* clean α-Al2O3(1-102), C atom (in C2H5S; bonded to 3 H and C) of reacted EtSH (split into C2H5S (on Al) and H (on O)), coverage 0.82 per nm²: HSE06 ΔSCF on r2SCAN+rVV10 geometries (remark: its lab check passed, but had no case like this; other products may be lower) C 1s core-level binding energy (CLBE, from the surface's pre-adsorption vacuum level, aligned to one measured peak) 289.99 eV
* vacuum-separated ZrO2 (011) slab containing 12 cation planes and constructed from the non-centrosymmetric orthorhombic structure (space group Pca2_1), polar axis c, bare: r2SCAN+rVV10 (remark: not checked against measurements; it may have no barrier to the lower form; only metastable) mean nearest-neighbor cation–anion distance in cation layer 1 from the polarization's positive face 2.049 Å, mean nearest-neighbor cation–anion distance in cation layer 2 from the polarization's positive face 2.133 Å, mean nearest-neighbor cation–anion distance in cation layer 3 from the polarization's positive face 2.130 Å, mean nearest-neighbor cation–anion distance in cation layer 4 from the polarization's positive face 2.159 Å, mean nearest-neighbor cation–anion distance in cation layer 5 from the polarization's positive face 2.132 Å, mean nearest-neighbor cation–anion distance in cation layer 6 from the polarization's positive face 2.134 Å
* ScF3(100) at its fivefold site, ligand transfer F* + AlCl(CH3)2 → CH3* + AlFCl(CH3), which hands CH3 to a top Sc atom (originally bonded to 5 F; already with 1 CH3 in place of as many F), 1.62 nm² cell: r2SCAN+rVV10 (remark: other bonds change too) C-Sc separation at the saddle point (bond formed in the reaction) 2.21 Å, Al-F separation at the saddle point (bond formed in the reaction) 1.82 Å, Al-C separation at the saddle point (bond broken in the reaction) 3.02 Å, F-Sc separation at the saddle point (bond broken in the reaction) 2.48 Å, lower-bound estimate of the imaginary harmonic frequency at the transition state 92 cm⁻¹
* bare (0001)-oriented ruthenium surface, C atom (bonded to 3 H and C) of intact adsorbed HNEtMe, coverage 0.99 per nm²: r2SCAN on r2SCAN+rVV10 geometries ground-state Bader charge of C 0.02 e, Bader atomic charge q(C) in the core-hole final state, hole charge counted -1.12 e, Bader electron gain ΔN of the adsorbate in response to core ionization (overestimates the transferred charge) 0.38
* 4H-SiC (space group P63mc), S on Si's site, 4H polytype, charge 0, Cs symmetry, local vibrational mode: the 2nd highest of 4 found about its light atoms, mostly of atoms other than the defect's S, in a phonon gap: HSE06 at r2SCAN's lattice (remark: its lab check passed, but had no case like this) vibrational frequency in the harmonic approximation 734 cm⁻¹
* gaseous Ni(PF3)3, name: tris(trifluorophosphine)nickel: G0W0@ωB97X-D3(BJ)//ωB97X-D3(BJ) (remark: not checked against measurements) binding energy of occupied level 1 counted down from the HOMO, degenerate levels counted once 8.7 eV, binding energy of occupied level 2 counted down from the HOMO, degenerate levels counted once 8.9 eV, binding energy of occupied level 3 counted down from the HOMO, degenerate levels counted once 9.1 eV, binding energy of occupied level 4 counted down from the HOMO, degenerate levels counted once 12.9 eV, binding energy of occupied level 5 counted down from the HOMO, degenerate levels counted once 14.5 eV, binding energy of occupied level 6 counted down from the HOMO, degenerate levels counted once 16.0 eV
* the gas-phase dissociative ionization e⁻ + Se(CF3)2 → Se(CF3)⁺ + CF3 + 2 e⁻: CCSD(T)//ωB97X-D3(BJ) (remark: not checked against measurements) thermochemical threshold at 0 K 12.65 eV
* amorphous oxide of Ga and Zn in the atomic ratio 5:1, Ga atom (with a share of the trapped electrons; neighbours O at 1.87, 1.87 and 1.91 Å; nearest metal Ga at 2.41 Å; 1.45 Å from the defect) at an O vacancy (charge 0; the missing O was bonded to 2 Ga and 1 Zn; nearest metals Ga at 1.4 Å, Ga at 1.6 Å, Zn at 2.3 Å, Ga at 2.8 Å and Ga at 3.2 Å): DFT (r2SCAN) (remark: such values missed their lab check; a learned potential made the glass; the sign means little, as η is near 1) ⁷¹Ga QCC (C_Q) 15.3 MHz, asymmetry parameter η of the electric field gradient tensor 0.89
* cubic diamond (C), magnesium–germanium defect pair (Mg_C–Ge_C), charge +1, spin 1/2, about Cs symmetry, nucleus: C with 3 C at 1.47 to 1.64 Å, 1 Mg at 1.83 Å and 1 Ge at 2.35 Å, 3.01 Å from the atom with the most spin, mean of 2 alike: hybrid DFT (HSE06) isotropic ¹³C hyperfine coupling constant 9.21 MHz, anisotropic ¹³C HFC A_aniso (A∥ = A_iso + 2A_aniso) 6.68 MHz, local spin population from Voronoi analysis 0.052 electrons, s-orbital spin population in the atom's PAW sphere 0.003 electrons, PAW-sphere p spin population of the atom 0.034 electrons
* amorphous phase of HfSiO4, reaction Si-O + NH3 → Si-NH2 + H-O of one molecule with one Si-O bond, at one 1.59 Å bond picked as typical, with the attacked Si bonded to 4 O, and the leaving O to 1 Si and 1 Hf at an angle of 157° to the bond: r2SCAN+rVV10 (remark: a learned potential made the glass; other bonds change too) zero-point vibrational energy correction for the pre-reactive complex with respect to the separated molecule and glass 0.13 eV
* glassy phosphosilicate network of composition Si32P4O74 with 0.125 P atoms per Si, reaction Si-O + H2S → Si-SH + H-O of one molecule with one Si-O bond, at one 1.63 Å bond picked for a low product, with the attacked Si bonded to 4 O, and the leaving O to 2 Si at an angle of 137° to the bond: PBE0-D3(BJ) on r2SCAN+rVV10 geometries (remark: the same calculation in r2SCAN+rVV10 missed its lab check on reaction energies; the glass is a bond-switching model) reaction energy relative to the gas-phase molecule and the pristine glass (negative = exothermic) 0.02 eV
* Ni2Si (space group #62), niobium diffusion via vacancies, on Ni's site, paired with a vacancy of Ni, axes b < a < c: optB86b-vdW on r2SCAN geometries (remark: not checked against measurements; activation energies built on it missed their lab check) energy barrier for migration parallel to [010] 1.75 eV, upper bound on the migration barrier for three-dimensional diffusion 2.06 eV, E_saddle,max (solute hops) − E_min (solute–vacancy pair) 1.29 eV